La4TiN5 (I4); r2SCAN; principal component of the electric field gradient at the lanthanum site: -11.7 ×10²¹ V/m²; EFG asymmetry parameter η at the La site: 0.55; unsigned quadrupole coupling constant (QCC) of La: 58.3 MHz; La NQR frequency ν_NQR (highest line): 12.1 MHz; principal component of the electric field gradient at the titanium site: 2.37 ×10²¹ V/m²; EFG asymmetry parameter η at the Ti site: 0.00
W2Rh (I4/mmm); r2SCAN; lightness in the CIE L*a*b* color space: 82; CIELAB red-green coordinate a*: 1; color parameter b*: -2; CIE 1976 a,b chroma: 3
Ti₂FePd (P4/mmm); r2SCAN; spectral position of the reflectivity minimum: 450 nm; reflectivity at the dip wavelength: 47 %
Ba₂MnScTe₅ (Cmc2₁); r²SCAN+rVV10; modulus of elasticity in shear: 14.0 GPa; Young modulus: 36.8 GPa; Poisson's ratio: 0.31; calculated density: 5.51 g/cm3; B: 31.6 GPa; elastic anisotropy (universal index): 1.4
LaPt3Sn (I4mm); r2SCAN (remark: metallic, and in good metals electrons carry most of the heat); K/μ: 3.08; longitudinal speed of sound: 3.75 km/s; transverse wave speed cT: 1.79 km/s; average acoustic velocity: 2.01 km/s; characteristic Debye temperature Θ: 217 K; minimum phonon thermal conductivity: 0.53 W/mK
Sc₂PtZn (Fm3̄m); r2SCAN; unscreened Drude plasma energy: 4.54 eV; lowest plasmon excitation energy: 13.43 eV; localised surface plasmon Q factor (−ε1/ε2) for 633 nm light: 0.40; solar absorptance αs (opaque): 43 %; light transmittance τv of a 10 nm layer: 57 %; mean ε2 over 800–2500 nm (interband only, no Drude term): 32
Fe₂SbCl₈ (C2/m); r²SCAN+U+rVV10; DOS effective mass md* of the conduction band: 5.4 mₑ; effective DOS Nc (T = 300 K): 3.2e+20 cm^-3; splitting between the lowest CB and the next like-spin CB: 1.73 eV; mh: 3.8 mₑ; mh* (DOS): 6.8 mₑ; effective valence band density of states (300 K): 4.4e+20 cm^-3
Ag₃SbBr₂F₆ (C2/m); r2SCAN; shortest Sb–F distance: 1.90 Å; shortest Ag–Br distance: 2.58 Å
HfVInC (P6₃mc); r2SCAN; imaginary part of the interband dielectric function at 0.5 eV: 30; imaginary part of the interband dielectric function at 0.75 eV: 30; imaginary part of the interband dielectric function at 1 eV: 27; imaginary part of the interband dielectric function at 1.25 eV: 25; imaginary part of the interband dielectric function at 1.5 eV: 28; imaginary part of the interband dielectric function at 2 eV: 23
HfTaFe₂ (Fm3̄m); r2SCAN; shortest Hf–Fe distance: 2.68 Å; shortest Ta–Fe distance: 2.68 Å
Nb₂Co₄Zn₃ (C2/m); r2SCAN; slope of ln(magnetic moment) vs. ln(volume): 1.30; B: 164 GPa
CrAmTeO₆ (P3̄1c); HSE06; calculated Eg^dir: 3.27 eV
Pd5Pt (Cmmm); r2SCAN; 11 component of the elastic stiffness tensor in Voigt notation: 241 GPa; 12 component of the elastic stiffness tensor in Voigt notation: 169 GPa; 13 component of the elastic stiffness tensor in Voigt notation: 176 GPa; 22 component of the elastic stiffness tensor in Voigt notation: 241 GPa; 23 component of the elastic stiffness tensor in Voigt notation: 172 GPa; 33 component of the elastic stiffness tensor in Voigt notation: 244 GPa
Li₃BN₂ (lithium boron nitride) (I4₁/amd); r2SCAN; unsigned quadrupole coupling constant (QCC) of N: 0.527 MHz; N NQR frequency ν_NQR (highest line): 0.401 MHz
Sr2NiPd4Ga3 (P-4m2); r2SCAN; unsigned quadrupole coupling constant (QCC) of Ni: 2.97 MHz; Ni NQR frequency ν_NQR (highest line): 1.49 MHz
NaGaOSe (Pmc2₁); r2SCAN; gallium 4s occupation number per atom: 0.7; centre of gravity of the occupied Ga 4s states with respect to the top of the valence band: -5.95 eV; gallium 4p occupation number per atom: 1.2; centre of gravity of the occupied Ga 4p states with respect to the top of the valence band: -4.09 eV; oxygen 2p occupation number per atom: 5.0; centre of gravity of the occupied O 2p states with respect to the top of the valence band: -2.60 eV
Y₄RhAl₃ (Pmm2); r2SCAN; E_f: -0.55 eV/atom
YCrTiO₆ (Cc); r²SCAN+U; mean Bader effective charge QB of Y: 2.34 e; mean Bader effective charge QB of Cr: 2.21 e; mean Bader effective charge QB of Ti: 2.36 e; mean Bader effective charge QB of O: -1.15 e
IrPd₄Zn₅ (P4/mmm); r2SCAN; imaginary part of the interband dielectric function at 3 eV: 9.9; imaginary part of the interband dielectric function at 5 eV: 6.7
Li₂PbGeSe₂S₂ (C2); r2SCAN; lead 6s occupation number per atom: 1.9; centre of gravity of the occupied Pb 6s states with respect to the top of the valence band: -7.11 eV; lead 6p occupation number per atom: 1.5; germanium 4s occupation number per atom: 1.2; centre of gravity of the occupied Ge 4s states with respect to the top of the valence band: -9.61 eV; germanium 4p occupation number per atom: 2.2
VFeRuAl (F4̄3m); r2SCAN; shortest Fe–Al distance: 2.52 Å; shortest V–Fe distance: 2.52 Å; shortest V–Ru distance: 2.52 Å
Ag₂Co₂US₆ (C2/m); r2SCAN; volume: 18.2 Å³ per atom
RbSbH₂Br₈ (P1̄); r²SCAN+rVV10; average volume of rubidium atoms by Bader partitioning: 29.7 Å³; average volume of antimony atoms by Bader partitioning: 15.0 Å³; average volume of hydrogen atoms by Bader partitioning: 5.0 Å³; average volume of bromine atoms by Bader partitioning: 37.9 Å³
Ba₃Ag₃Au (C2/m); r2SCAN; barium 5p occupation number per atom: 6.0; band center ε_5p − EF of occupied Ba states: -14.36 eV; silver 4d occupation number per atom: 9.9; band center ε_4d − EF of occupied Ag states: -4.93 eV; gold 5d occupation number per atom: 9.8; band center ε_5d − EF of occupied Au states: -4.50 eV
AgTe₂Se (I4/mmm); r²SCAN+rVV10; shortest Ag–Te distance: 2.89 Å; shortest Te–Se distance: 2.89 Å
LaScPt2Si2 (P-3m1); r2SCAN; Fermi-level density of states: 0.34 per eV per atom
Ca₂MnSbO₆ (P2₁/m); HSE06; largest sphere-integrated Mn moment magnitude: 3.38 μB
V₂Mo (C2/m); r2SCAN (remark: metallic, and in good metals electrons carry most of the heat); K/μ: 4.00; longitudinal speed of sound: 6.09 km/s; transverse wave speed cT: 2.64 km/s; average acoustic velocity: 2.98 km/s; characteristic Debye temperature Θ: 368 K; minimum phonon thermal conductivity: 1.1 W/mK
KCoRuCl₆ (C2); r²SCAN+U+rVV10; average electron effective mass: 36.00 mₑ
Ac₃Os₂O₁₀ (C2/m); r2SCAN; plasma energy: 0.59 eV; rms band velocity at the Fermi level: 0.91 ×10⁵ m/s; product of electrical resistivity ρ and carrier mean free path λ: 137 ×10⁻¹⁶ Ω m²; minimum plasma frequency: 0.29 eV; largest intraband plasma frequency: 0.78 eV; product of resistivity and electron mean free path along the most favourable axis: 80.5 ×10⁻¹⁶ Ω m²
GaSbCl₆ (P2₁/c); HSE06; calculated Eg^dir: 4.77 eV; calculated band gap in the presence of spin-orbit coupling: 4.66 eV; calculated direct gap Eg,dir with spin-orbit coupling included: 4.66 eV
Ag₂InSe₃ (Fdd2); r²SCAN+rVV10; mean Bader effective charge QB of Ag: 0.35 e; mean Bader effective charge QB of In: 1.12 e; mean Bader effective charge QB of Se: -0.61 e